LiRaFeF6 [P312] / DSH / calculated max. energy gap near EF: 10.97 eV / calculated energy gap between occupied and unoccupied states: 10.97 eV / largest single-site spin moment (m_max): 4.473 μB
Ti2STe3 [Pm], sheet, 1 layer / r²SCAN+D3(BJ) / calculated bandgap: 0.0 eV
CsRb4Br5 [I4/mmm], (110) facet, 13.9 Å slab / HSE06 hybrid DFT / calculated bandgap: 5.3 eV
monoclinic AlNbO4, Ir(Nb) defect, 25% Ir-doped / BEEF-vdW / total spin moment per cell: 2 μB / largest single-site spin moment (m_max): 1.036 μB